Computed values

When the gas-phase dissociative ionization e⁻ + Ni(vtms)(CO)3 → Ni(vtms)(CO)2 + CO⁺ + 2 e⁻ (vtms: vinyltrimethylsilane) is calculated with PBE0-D3(BJ)//ωB97X-D3(BJ) (remark: not checked against measurements), the thermochemical threshold Eth(0 K) is 14.66 eV.
When the gas-phase dissociative electron attachment e⁻ + IrCp(CO)(thf) → Ir(CO)(thf)⁻ + Cp (thf: tetrahydrofuran) is calculated with PBE0-D3(BJ)//ωB97X-D3(BJ) (remark: not checked against measurements), the thermochemical threshold Eth(0 K) is 2.29 eV.
When the gas-phase dissociative ionization e⁻ + YEt2(NH2) → YEt2 + NH2⁺ + 2 e⁻ is calculated with B2GP-PLYP-D3(BJ)//ωB97X-D3(BJ) (remark: not checked against measurements), the thermochemical threshold Eth(0 K) is 15.37 eV.
We ran r²SCAN-D4//ωB97X-D3(BJ) on the gas-phase dissociative ionization e⁻ + VH(OEt)3 → V(OEt)3 + H⁺ + 2 e⁻ (remark: not checked against measurements) and found that its thermochemical threshold Eth(0 K) is 16.00 eV.
When the gas-phase ion-pair formation e⁻ + Sn(iPr)(NMe2)2 → Sn(iPr)(NMe2)⁻ + NMe2⁺ (rearranged) + e⁻ is calculated with B2GP-PLYP-D3(BJ)//ωB97X-D3(BJ) (remark: not checked against measurements), the thermochemical threshold Eth(0 K) is 6.32 eV.
When the gas-phase dissociative ionization e⁻ + Si(OMe)3(acac) → Si(OMe)3 + acac⁺ (rearranged) + 2 e⁻ (acac: acetylacetonato) is calculated with B2GP-PLYP-D3(BJ)//ωB97X-D3(BJ) (remark: not checked against measurements), the thermochemical threshold Eth(0 K) is 12.76 eV.
We ran PBE0-D3(BJ)//ωB97X-D3(BJ) on the gas-phase dissociative electron attachment e⁻ + Ni(OH)(dmamp) → Ni(OH) + dmamp⁻ (dmamp: 1-dimethylamino-2-methyl-2-propoxo) (remark: not checked against measurements) and found that its thermochemical threshold Eth(0 K) is 2.58 eV.
We ran ωB97M-V//ωB97X-D3(BJ) on the gas-phase ion-pair formation e⁻ + Fe(CO)3(thf) → Fe(CO)2(thf)⁻ + CO⁺ + e⁻ (thf: tetrahydrofuran) (remark: not checked against measurements; a ground state's spin is unsure; spin-contaminated) and found that its thermochemical threshold Eth(0 K) is 15.34 eV.
When the gas-phase dissociative ionization e⁻ + AsMe2(OtBu) → AsMe(OtBu)⁺ + CH3 + 2 e⁻ is calculated with r²SCAN-D4//ωB97X-D3(BJ) (remark: not checked against measurements), the thermochemical threshold Eth(0 K) is 9.47 eV.
When the gas-phase ion-pair formation e⁻ + FeF2(CO)2 → FeF2(CO)⁻ + CO⁺ + e⁻ is calculated with CCSD(T)//ωB97X-D3(BJ) (remark: not checked against measurements), the thermochemical threshold Eth(0 K) is 12.86 eV.
We ran r²SCAN-D4//ωB97X-D3(BJ) on the gas-phase dissociative ionization e⁻ + YEt2(OH) → YEt2⁺ + OH + 2 e⁻ (remark: not checked against measurements) and found that its thermochemical threshold Eth(0 K) is 10.46 eV.
We ran B2GP-PLYP-D3(BJ)//ωB97X-D3(BJ) on the gas-phase dissociative electron attachment e⁻ + AsMe2(OiPr) → AsMe(OiPr)⁻ + CH3 (remark: not checked against measurements) and found that its thermochemical threshold Eth(0 K) is 1.91 eV.
When the gas-phase dissociative electron attachment e⁻ + LaCl2(OEt) → LaCl(OEt) + Cl⁻ is calculated with r²SCAN-D4//ωB97X-D3(BJ) (remark: not checked against measurements), the thermochemical threshold Eth(0 K) is 1.68 eV.
When the gas-phase dissociative electron attachment e⁻ + Pt(OH)(hfac) → Pt(hfac) + OH⁻ (hfac: hexafluoroacetylacetonato) is calculated with r²SCAN-D4//ωB97X-D3(BJ) (remark: not checked against measurements), the thermochemical threshold Eth(0 K) is 2.05 eV.
We ran PBE0-D3(BJ)//ωB97X-D3(BJ) on the gas-phase dissociative electron attachment e⁻ + Se(NEt2)(OH) → Se(NEt2)⁻ + OH (remark: not checked against measurements) and found that its thermochemical threshold Eth(0 K) is 1.09 eV.
We ran r²SCAN-D4//ωB97X-D3(BJ) on gas-phase negative ion formation via e⁻ + SeCl(NiPr2) → Se(NiPr2) + Cl⁻ (remark: not checked against measurements) and found that its thermochemical threshold Eth(0 K) is -1.04 eV.